Simulation summary

ReVS2Se2 (P3m1, #156)
functional: PBE+D3(BJ)
mass per unit volume: 7.293 g/cm³
mean nearest-neighbour (NN) spacing: 2.403 Å
cell length a: 3.191 Å
c lattice constant: 11.85 Å
⟨d⟩ from the Re site to its 6 NNs: 2.464 Å

Sn5Si (P-3m1, #164)
functional: GGA-PBEsol
mass per unit volume: 5.342 g/cm³
mean nearest-neighbour (NN) spacing: 2.711 Å
cell length a: 4.504 Å
c lattice constant: 22.00 Å
⟨d⟩ from the Sn site to its 4 NNs: 2.774 Å

MnFe2Co3 (Pmmm, #47)
functional: GGA-PBEsol
remark: doubtful
mass per unit volume: 9.161 g/cm³
mean nearest-neighbour (NN) spacing: 2.427 Å
cell length a: 2.447 Å
cell length b: 3.461 Å
c lattice constant: 7.351 Å
⟨d⟩ from the Co site to its 12 NNs: 2.448 Å

GaIn2BN4 (Pm, #6)
functional: GGA-PBE
mass per unit volume: 6.150 g/cm³
mean nearest-neighbour (NN) spacing: 1.815 Å
cell length a: 5.348 Å
cell length b: 3.317 Å
c lattice constant: 5.575 Å
lattice angle β of the conventional cell: 91.28 deg

Se (Pbam), at 1 GPa
functional: r²SCAN
mass per unit volume: 5.231 g/cm³
mean nearest-neighbour (NN) spacing: 2.382 Å
smallest separation between any selenium atom and another atom: 2.382 Å
lab value: Se (grey, P3121) at ambient pressure: density = 4.82 g/cm³ (293 K)

Os4Hg3Si3 (C2/m)
functional: GGA-PBEsol
mass per unit volume: 14.10 g/cm³
mean nearest-neighbour (NN) spacing: 2.527 Å
cell length a: 13.90 Å
cell length b: 2.892 Å
c lattice constant: 9.044 Å
lattice angle β of the conventional cell: 110.4 deg

CrNbMo2C2 (P3m1, #156)
functional: GGA-PBEsol
mass per unit volume: 8.327 g/cm³
mean nearest-neighbour (NN) spacing: 2.067 Å
cell length a: 3.012 Å
c lattice constant: 9.158 Å
⟨d⟩ from the Cr site to its 3 NNs: 1.987 Å

Rb2LaLuS4 (C2/m, #12)
functional: GGA-PBE
mass per unit volume: 4.423 g/cm³
mean nearest-neighbour (NN) spacing: 2.905 Å
cell length a: 15.54 Å
cell length b: 4.157 Å
c lattice constant: 7.217 Å
lattice angle β of the conventional cell: 99.01 deg